| crystal | system | functional | remark | energy change on reactive adsorption of the gas-phase molecule (negative if exothermic) [eV] |
|---|---|---|---|---|
| NF3 on Si(100)-(2×1) with each dimer atom capped by a single H | coverage 0.85 per nm², reacted: split into NF (on Si) and 2 × F (on Si), 2 F-N bonds opened | rev-vdW-DF2//r²SCAN+rVV10 | not checked against measurements; other products may be lower | -6.68 |
| O2/β-Si3N4(0001) (clean surface) | coverage 0.67 per nm², reacted: split into O (on N and Si) and O (on Si), 1 O-O bond opened | rev-vdW-DF2//r²SCAN+rVV10 | not checked against measurements; the surface is metastable, as it has a lower form; other products may be lower | -2.61 |
| atomic F adsorbed on α-cristobalite SiO2(101) with 4.9 OCH3 per nm² | coverage 0.61 per nm², reacted: HF (with H from the surface, unbound) | RPBE-D3//r²SCAN+rVV10 | not checked against measurements; other products may be lower | -2.09 |
| trifluoroacetylacetone (enol) adsorbed on hydroxylated monoclinic HfO2(-111), with 2.3 terminal OH and 2.3 bridging OH per nm² | coverage 0.76 per nm², reacted: split into C5H4O2F3 (on Hf) and H (on O), 1 O-H bond opened | HSE06-D3//r²SCAN+rVV10 | not checked against measurements; other products may be lower | -2.10 |